Calculated properties

Calculations on KLi2Cu2As2 in R-3m with r2SCAN yield a Cu–As nearest-neighbor distance of 2.37 angstrom, a Li–Cu nearest-neighbor distance of 2.64 angstrom and a K–As nearest-neighbor distance of 3.47 angstrom.
With r2SCAN+U shifted to the HSE06 gap, we obtain for Na3NiPd3O8 in C2/m a calculated onset–gap separation (E_onset − E_gap) of 0.31 eV, a threshold energy for direct absorption of 10 per micrometer of 2.52 eV, a direct-transition absorption coefficient α(589 nm) of 0.66 per μm and a theoretical maximum power conversion efficiency of a 0.5 μm thick solar cell from direct absorption of 16.9 %.
Calculations on Ti2AgAl3 in R-3m with r2SCAN yield a Re(ε) at 633 nm of -1.5 and an imaginary dielectric function ε2(633 nm) of 19.
Calculations on TiNb3Mo in Cm with r2SCAN yield a bulk elastic modulus of 176 GPa.
Calculations on FePd9Sn2 in P4/mmm with r2SCAN + spin-orbit coupling yield a m_orb(Fe) for M ∥ c of 0.050 Bohr magnetons and a μ_orb of Fe (spins ∥ a) of 0.050 Bohr magnetons.
Calculations on CrS2 in Fd-3m with r2SCAN yield a zz component of the Cr electric-field-gradient tensor in its principal axis system of 1.56 ×10²¹ V/m², a ηQ(Cr) of 0.00, a magnitude of CQ(Cr) of 5.68 MHz, a frequency of the uppermost Cr NQR line of 2.84 MHz, a zz component of the S electric-field-gradient tensor in its principal axis system of -1.79 ×10²¹ V/m² and a ηQ(S) of 0.00.
Calculations on Pt2CuAu in C2/m with r2SCAN yield a partial DOS of Pt 5d states at EF per eV and Pt atom of 0.61, a partial DOS of Cu 3d states at EF per eV and Cu atom of 0.11 and a partial DOS of Au 5d states at EF per eV and Au atom of 0.10.
Calculations on Sc2Rh2Ga3 in C2/m with r2SCAN yield a zz component of the Sc electric-field-gradient tensor in its principal axis system of -2.84 ×10²¹ V/m², a ηQ(Sc) of 0.32, a magnitude of CQ(Sc) of 15.1 MHz, a frequency of the uppermost Sc NQR line of 3.20 MHz, a zz component of the Rh electric-field-gradient tensor in its principal axis system of 7.83 ×10²¹ V/m² and a ηQ(Rh) of 0.51.
With r2SCAN+rVV10, we obtain for C8H9ClN4O in P-1 an average Bader volume of C of 8.7 Å3, an average Bader volume of H of 4.5 Å3, an average Bader volume of O of 13.7 Å3, an average Bader volume of N of 15.4 Å3 and an average Bader volume of Cl of 32.6 Å3.
Calculations on MnCu3 in Pm-3m with r2SCAN yield a zz component of the Mn electric-field-gradient tensor in its principal axis system of -0.22 ×10²¹ V/m², a ηQ(Mn) of 0.00, a magnitude of CQ(Mn) of 1.76 MHz, a frequency of the uppermost Mn NQR line of 0.528 MHz, a zz component of the Cu electric-field-gradient tensor in its principal axis system of -1.12 ×10²¹ V/m² and a ηQ(Cu) of 0.00.
With r2SCAN, we obtain for HfZrBiAs in P-6m2 a dip position in the reflection spectrum of 670 nm and a R at the reflectance dip of 44 %.
With r2SCAN, we obtain for MgS in Pmmn an average net Bader charge per Mg atom of 1.68 e and an average net Bader charge per S atom of -1.68 e.
With HSE06, we obtain for Ca3Hf3WN8 in R-3m a calculated Eg of 1.36 eV.
Calculations on WMn3Pd12 in P4/mmm with r2SCAN yield a plasma frequency of 2.93 eV, a square root of the mean-square Fermi velocity of 3.07 ×10⁵ m/s, a figure of merit ρ0λ of 20.5 ×10⁻¹⁶ Ω m², an ωp,min of 2.37 eV, a largest intraband plasma frequency of 3.17 eV and an electrical resistivity times electron mean free path (ρ·λ) for transport along the best axis of 18.3 ×10⁻¹⁶ Ω m².
With r2SCAN, we obtain for La2Co2SnSi in P4mm a plasma frequency of 2.54 eV, a square root of the mean-square Fermi velocity of 3.13 ×10⁵ m/s, a figure of merit ρ0λ of 26.4 ×10⁻¹⁶ Ω m², an ωp,min of 1.42 eV, a largest intraband plasma frequency of 2.94 eV and an electrical resistivity times electron mean free path (ρ·λ) for transport along the best axis of 20.1 ×10⁻¹⁶ Ω m².
With r2SCAN, we obtain for Y3RhIr2Sn3 in P-62m a dip position in the reflection spectrum of 650 nm and a R at the reflectance dip of 44 %.